{"compound": "CsInO2", "space_group": "P63/mmc", "method": "r2SCAN+D4", "calculated bandgap energy [eV]": 2.7}
{"compound": "ordered Zn0.25Hg0.75Te", "space_group": "P-43m", "method": "GGA-PBEsol", "calculated bandgap energy [eV]": 0.0}